the third intermediate in the aqueous cleavage of the Si-N bond of SiF3-N(SiH3)2 (a cluster model of silicon nitride) by HF with HCl, 3 further explicit waters, etchant at 1 mol/L, its parts already together, associative path; at this point: adduct by ωB97M-V/SMD//B3LYP-D4 => Wiberg bond index (WBI) for the Si-N bond to the departing group 0.42, IAO net charge q(Si) of the central atom 1.97 e, charge of the departing N atom in the intrinsic atomic orbital basis -1.10 e, Wiberg bond order of the new Si–O bond 0.41
sixth transition state in the aqueous cleavage of the Si-N bond of Si(NH2)2F-NHSiH3 (a cluster model of silicon nitride) by water (helped by NH4⁺), 3 further explicit waters, etchant at 1 mol/L, associative path; at this point: 2 H transfers by ωB97M-V/SMD//B3LYP-D4 => Wiberg bond index (WBI) for the Si-N bond to the departing group 0.53, IAO net charge q(Si) of the central atom 1.81 e, charge of the departing N atom in the intrinsic atomic orbital basis -1.04 e
the second intermediate in the aqueous cleavage of the Si-N bond of Si(NH2)2F-NHSiH3 (a cluster model of silicon nitride) by HF, 6 further explicit waters, etchant at 1 mol/L, associative path; at this point: adduct by ωB97M-V/SMD//B3LYP-D4 => Wiberg bond index (WBI) for the Si-N bond to the departing group 0.65, IAO net charge q(Si) of the central atom 1.82 e, charge of the departing N atom in the intrinsic atomic orbital basis -1.20 e, Wiberg bond order of the new Si–O bond 0.39
first transition state in the aqueous cleavage of the Si-N bond of SiF-NH at a corner of the cage Si4(NH)6, whose other corners bear H (a cluster model of silicon nitride) by HF with H3O⁺, 3 further explicit waters, etchant at 1 mol/L, its parts already together, associative path; at this point: Si-F forms and 2 H transfers by ωB97M-V/SMD//B3LYP-D4 => Wiberg bond index (WBI) for the Si-N bond to the departing group 0.56, IAO net charge q(Si) of the central atom 1.84 e, charge of the departing N atom in the intrinsic atomic orbital basis -0.97 e, Wiberg index for the partially formed Si-F bond 0.15
the second intermediate in the aqueous cleavage of the Si-N bond of SiCl(OH)2-NHSiH3 (a cluster model of nitride with leftover Cl) by H3PO4, 3 further explicit waters, etchant at 1 mol/L, associative path; at this point: adduct by ωB97M-V/SMD//B3LYP-D4 => Wiberg bond index (WBI) for the Si-N bond to the departing group 0.43, IAO net charge q(Si) of the central atom 1.75 e, charge of the departing N atom in the intrinsic atomic orbital basis -0.93 e
second intermediate in the aqueous cleavage of the Si-N bond of Si(OH)3-N(SiH3)2 (a cluster model of silicon nitride) by HO2⁻ (keeping its O-O bond), 3 further explicit waters, etchant at 1 mol/L, associative path; at this point: adduct by ωB97M-V/SMD//B3LYP-D4 => Wiberg bond index (WBI) for the Si-N bond to the departing group 0.39, IAO net charge q(Si) of the central atom 1.83 e, charge of the departing N atom in the intrinsic atomic orbital basis -1.14 e
the first transition state in the aqueous cleavage of the Si-N bond of Si(NH2)3-N(SiH3)2 (a cluster model of silicon nitride) by H3PO4, 3 further explicit waters, etchant at 1 mol/L, associative path; at this point: Si-O forms by ωB97M-V/SMD//B3LYP-D4 => Wiberg bond index (WBI) for the Si-N bond to the departing group 0.75, IAO net charge q(Si) of the central atom 1.74 e, charge of the departing N atom in the intrinsic atomic orbital basis -1.33 e, Wiberg index for the partially formed Si-O bond 0.10
fourth intermediate in the aqueous cleavage of the Si-N bond of SiF3-N(SiH3)2 (a cluster model of silicon nitride) by H2PO4⁻, 3 further explicit waters, etchant at 1 mol/L, associative path; at this point: adduct by ωB97M-V/SMD//B3LYP-D4 => Wiberg bond index (WBI) for the Si-N bond to the departing group 0.44, IAO net charge q(Si) of the central atom 1.92 e, charge of the departing N atom in the intrinsic atomic orbital basis -1.10 e